First-principles data

Compound; Case; Theory; Remark; Result
In-Ga-O in the amorphous phase (In:Ga at. ratio 1:2); "Ga atom (with a share of the trapped electrons; neighbours O at 1.86, 1.91 and 2.28 Å; H at 1.79 Å; nearest metal Ga at 2.47 Å; 1.38 Å from the defect) at an O vacancy holding one H (charge -1; as H on metal; the missing O was bonded to 2 Ga; nearest metals Ga at 1.4 Å, Ga at 1.7 Å, Ga at 2.6 Å, In at 2.9 Å and In at 3.5 Å)"; LAK on r²SCAN geometries; "such values missed their lab check; a learned potential made the glass; metals trap two of the electrons, and in HSE06 such forms are almost never as stable as charge +1"; "⁷¹Ga quadrupole coupling constant (C_Q) -25.0 MHz; EFG tensor asymmetry 0.84"
In-Ga-O in the amorphous phase (In:Ga at. ratio 2:1); "Ga atom (bonded to 5 O; 2.84 Å from the defect) at interstitial H (charge +1; as a hydroxyl; nearest metals Ga at 2.2 Å, Ga at 2.5 Å, In at 2.7 Å, In at 2.8 Å and Ga at 2.8 Å)"; HSE06 on r²SCAN geometries; "such values missed their lab check; a learned potential made the glass"; ⁷¹Ga quadrupole coupling constant (C_Q) -25.1 MHz
a-In–Ga–Zn–O with cation ratio In:Ga:Zn = 3:2:1; "Ga atom (bonded to 4 O; 3.87 Å from the defect) at an O vacancy (charge 0; the missing O was bonded to 1 In, 1 Ga and 1 Zn; nearest metals In at 1.8 Å, Ga at 2.5 Å, Zn at 2.6 Å, Zn at 2.7 Å and In at 3.3 Å)"; LAK on r²SCAN geometries; "such values missed their lab check; a learned potential made the glass; it may ionize in a larger cell"; ⁷¹Ga quadrupole coupling constant (C_Q) 10.4 MHz
amorphous In-Ga-Zn oxide (In:Ga:Zn = 1:4:1); "Ga atom (bonded to 4 O; 2.90 Å from the defect) at an O vacancy holding one H (charge -1; as H on metal; the missing O was bonded to 1 In, 1 Ga and 1 Zn; nearest metals Ga at 1.7 Å, In at 2.0 Å, Zn at 2.2 Å, Ga at 3.2 Å and Ga at 3.7 Å)"; DFT (r2SCAN); "such values missed their lab check; a learned potential made the glass; metals trap two of the electrons, and in HSE06 such forms are almost never as stable as charge +1"; "⁷¹Ga quadrupole coupling constant (C_Q) 16.8 MHz; EFG tensor asymmetry 0.04"